Simulation summary

Crystal	Space group	Case	measured	Theory	Remark	Result
iron aluminum germanide Fe2AlGe	I4/mmm, #139	(100) facet	-	r²SCAN	-	work function Φ 4.50 eV
MgNb intermetallic	Pm-3m, #221	-	-	r²SCAN	-	density ρ 5.18 g/cm^3; energy above the convex hull of competing phases 550 meV atom⁻¹; energy of cohesion 3.52 eV per atom; electronic DOS g(EF) 1.18 per eV per atom
niobium oxide Nb3O5	P-1, #2	no spin	-	r²SCAN	-	volume per atom 13.1 Å3/atom
zirconium tantalum sulfide Zr3TaS8	R-3m, #166	-	-	r2SCAN+rVV10	-	heat of formation -1.61 eV per atom
lithium zinc scandium nitride LiZnScN2	P3m1, #156	-	-	a learned potential, quasi-harmonic to first order, on a structure that the potential relaxed and DFT didn't	-	average linear thermal expansion coefficient at 300 K (machine-learning potential) 10.0 10⁻⁶/K; mean linear thermal expansion coefficient from 300 to 1000 K predicted by a machine-learning potential 12.0 10⁻⁶/K; Grüneisen γ (300 K, ML potential) 1.58; thermal pressure coefficient αK_T at 300 K (MLIP) 4.74 MPa/K; a-axis CTE at 300 K (MLIP) 10.1 10⁻⁶/K; b-axis CTE at 300 K (ML potential) 10.1 10⁻⁶/K
TiTcO4	I-4m2	-	-	r2SCAN+U	-	density ρ 4.87 g/cm^3; energy above the convex hull of competing phases 92 meV atom⁻¹
ScMn2Si2	I4/mmm	-	-	HSE06	-	computed band gap Eg 0.00 eV
Rb7Mn2I11	Cc	-	-	r2SCAN+U+rVV10	-	computed band gap Eg 3.52 eV
beryllium aluminum carbide Be3Al2C3	R-3m, #166	-	-	the RPA on formation and cohesion (on r2SCAN's orbitals)	-	E_f (RPA) -0.28 eV per atom; cohesive energy E_coh from ACFDT-RPA 4.95 eV per atom
CsMn8GaGeSe4	P4/mmm	-	-	HSE06	-	computed min. direct gap 1.09 eV
lanthanum cobalt silicide LaCo9Si4	I4/mcm, #140	(112) facet	-	PBEsol	-	specific surface energy 2.52 J/m²
indium vanadium oxide InVO4	I4_1/a, #88	-	-	a fit to the RPA's screening (on r2SCAN's bands)	-	range-separation parameter μ 1.45 Å⁻¹
potassium tin oxide K2SnO3	Pnma, #62	(011) facet	-	r²SCAN	-	ionization energy 3.67 eV
iron silicide FeSi	P4/mmm, #123	-	FeSi (phase not stated): saturation moment per atom 0.1 μB (5 K, disordered alloy, per Fe atom, magnetisation measurements)	r²SCAN	the magnetic order is undecided	magnetization M 0.00 μB/atom
copper iron oxide CuFeO2	I4_1/amd, #141	-	CuFeO2 (delafossite, R-3m): density 5.41 g/cm³ (natural mineral)	r2SCAN+U	-	density ρ 6.16 g/cm^3; energy above the convex hull of competing phases 172 meV atom⁻¹
V2Mn3	C2/m	-	-	r²SCAN	-	heat of formation -0.14 eV per atom
zirconium niobium oxide ZrNbO4	P-1, #2	-	-	r2SCAN+DMFT at 600 K, paramagnetic	-	maximum persistent local moment μ_loc (one Cartesian component, paramagnetic DMFT) 0.80 μB; charge gap of the paramagnetic DMFT solution 0.0 eV
CsPdF4	C2/c	(010) surface	-	r²SCAN	-	specific surface energy 0.33 J/m²
vanadium cobalt phosphide VCoP	Pnma, #62	-	-	r²SCAN	-	volume per atom 11.4 Å3/atom
Y2Co3Ru intermetallic	R-3m, #166	-	-	r²SCAN	-	computed band gap Eg 0.00 eV
Fe3Rh4In intermetallic	Im-3m, #229	-	-	r2SCAN, harmonic	-	lowest zone-center optical phonon frequency from r2SCAN (imaginary modes shown as negative) 89 1/cm; r2SCAN maximum zone-center phonon frequency without the nonanalytic correction 273 1/cm; lowest cell-doubling phonon frequency (r2SCAN, negative if imaginary) 71 1/cm; softest unstable phonon frequency calculated with the r2SCAN functional (negative, or 0 if there is none) 0 1/cm; highest r2SCAN phonon frequency 273 1/cm; mean vibrational frequency from the r²SCAN functional 171 1/cm
MgMnIr intermetallic	P4/nmm, #129	-	-	r²SCAN	-	magnetization M 0.00 μB/atom
Co2SnGe	P21/c	-	-	r²SCAN	-	volume per atom 14.6 Å3/atom
AlSbO4	Cmmm	-	-	HSE06	-	computed band gap Eg 3.82 eV
ruthenium vanadium oxide Ru2VO5	P2/c, #13	-	-	r2SCAN+U	-	magnetization M 0.00 μB/atom
barium cobalt niobium nitride BaCo2NbN3	P-4m2, #115	-	-	r²SCAN	-	density ρ 6.45 g/cm^3; energy above the convex hull of competing phases 148 meV atom⁻¹; energy of cohesion 5.22 eV per atom; electronic DOS g(EF) 0.20 per eV per atom
CoNiPd2	I4/mmm	-	-	r²SCAN	-	magnetization M 0.88 μB/atom
barium platinum oxide BaPt2O5	P-1, #2	-	-	r²SCAN	-	heat of formation -1.30 eV per atom
ScB3S6	P2/m	-	-	r2SCAN+rVV10	-	heat of formation -0.75 eV per atom
barium copper indium sulfide Ba2CuInS4	P2_1/m, #11	-	-	r²SCAN	-	heat of formation -1.50 eV per atom
Nb2N3	Pnma	partner: Co(0001)	-	a learned potential, on a structure that it relaxed and DFT didn't	-	interfacial work of adhesion to (0001)-oriented cobalt, with both relaxation and energies from an ML potential rather than DFT 3.29 J/m²; wetting ratio with Co(0001) from a machine-learned potential (structure relaxed with that potential, not with DFT) 0.66; γ_int with Co(0001) (MLIP energy and relaxation, not DFT-relaxed) 1.43 J/m²
magnesium scandium sulfide MgSc2S4	C2/m, #12	-	-	a learned potential, harmonic, on a structure that the potential relaxed and DFT didn't	-	lowest zone-center optical phonon frequency (MLIP, imaginary shown as negative) 70 1/cm; highest Γ-point phonon frequency without LO-TO splitting (machine-learning potential) 388 1/cm; lowest cell-doubling zone-boundary phonon frequency (MLIP, imaginary modes shown as negative) 42 1/cm; frequency of the most unstable phonon mode with a machine-learned interatomic potential (negative, or 0 if all modes are stable) 0 1/cm; maximum phonon frequency (machine-learning potential) 440 1/cm; ⟨ωph⟩ (ML potential) 237 1/cm